We ran optB88-vdW on SnPb₃Te₄ [Pm3̄m, #221] and found that its formation energy is -0.41 eV per atom. When TiIrPtFe [Pmmm, #47] is calculated with PET-OMat-S (machine-learned potential), the formation energy is -0.63 eV per atom. We ran evGW0@r2SCAN on MgCd₂ZnSe₄ [Cm, #8] and found that its theoretical E_gap is 2.36 eV. We ran hybrid DFT (HSE06) on Ta₂AuAl [P4/mmm, #123] and found that its density of states N(E) averaged over approximately E_F ± 0.2 eV is 0.448 states/eV per atom, its Fermi velocity averaged over the Fermi surface is 4.659 10⁵ m/s, its Voigt–Reuss–Hill shear modulus is 79.95 GPa, its E_Hill is 210.0 GPa, its elastic stiffness coefficient c11 is 355.1 GPa and its elastic stiffness coefficient c12 is 82.79 GPa. We ran DFT (PBEsol) on VIr5 [P4/mmm] (on the lattice of VPt5) (remark: without LO-TO splitting) and found that its maximum zone-center phonon frequency (no LO-TO splitting) is 232 1/cm. We ran rVV10 on In₃GaTe₂SeS [Cm, #8] (+2.25% [001]/[010] shear strain) (remark: without LO-TO splitting) and found that its maximum zone-center phonon frequency (no LO-TO splitting) is 260 1/cm. When Mo₄CuGa [I422, #97] is calculated with hybrid DFT (HSE06) (remark: doubtful: it includes the strain energy of another functional's geometry), the formation energy is 0.25 eV per atom. We ran DFT (r2SCAN) on Hg₂CdSTe₂ [Cm, #8] (remark: doubtful) and found that its isotropic average of the lattice thermal conductivity tensor at 300 K is 0.606 W/(m K) and its average lattice thermal conductivity of the isotopically pure crystal at 300 K is 0.607 W/(m K). When SrAl₄S₇ [C2/c, #15] (uniaxial [010] strain of -1%) is calculated with PET-MAD-S 1.6 (machine-learned potential), the strain energy E_s is 0.450 meV atom⁻¹ and the uniaxial tensile stress (negative in compression) is -0.584 GPa. We ran DFT (PBEsol) on TiRuAuPt [Pmmm, #47] (remark: without LO-TO splitting) and found that its maximum zone-center phonon frequency (no LO-TO splitting) is 218 1/cm. We ran PET-OMat-S (machine-learned potential) on BaSr₂Mg [Fm3̄m, #225] and found that its volume is 44.0 A^3/atom. We ran B3PW91 on Ti₃PtS₄Se₂Te₂ [P1, #1] (in the unit cell of Sn₃PtS₄Se₂Te₂) (remark: doubtful: a control may not isolate what it is meant to, or may not be quite as described) and found that its theoretical min. direct gap is 1.613 eV.